Computed values

TaCoNi2 (Amm2) by DFT (r2SCAN) => volume 11.9 Å³/atom
NaIrSi3 (I4mm) by DFT (r2SCAN) => energy of formation -0.28 eV/atom
TaRbO3 (No. 160) by r2SCANh => energy of formation -2.84 eV/atom
Al3RbTeO8 (No. 166) by r2SCAN+rVV10 => shear modulus 33 GPa, Young's modulus 83 GPa
Cu2Co3Th (No. 191) by DFT (r2SCAN) => density 10.22 g/cm³, energy above competing phases 1 meV/atom, cohesive energy 4.75 eV/atom, states at Fermi level 0.44 per eV per atom
AgSn3SbTe5 (R3m) by r2SCAN+rVV10 => density 6.71 g/cm³, cohesive energy 3.09 eV/atom
CrS (C2/c) by DFT (r2SCAN) => energy of formation -0.88 eV/atom; vs measured: formation enthalpy -155.65 kJ/mol (monoclinic, 298 K)
Sc2YSi2 (No. 127) by DFT (r2SCAN) => energy of formation -0.67 eV/atom
FePO4 (P-1) by r2SCAN+U => shear modulus 31 GPa, Young's modulus 73 GPa
KSi2 (No. 194) by DFT (r2SCAN) => net moment 0.00 μB/atom
AlGe2O6H (No. 62) by G0W0@r2SCAN, before the exciton => computed band gap by G0W0, before the exciton 5.42 eV
SbCH3Cl2 (No. 11) by r2SCAN+D4 => energy of formation -0.49 eV/atom